Computed values

Task: estimate the r2SCAN+D3(BJ) result for a free-standing 2D crystal of ThTe₂I₂ [C2/m] (number of layers: 1).
Answer: ionization energy 5.73 eV

Q: What does non-SCC DFTB+LJ (tight binding) give for a free-standing 2D crystal of 3R-MoS₂ [R3m] (N = 2 layers)?
A: The theoretical smallest direct gap is 2.103 eV.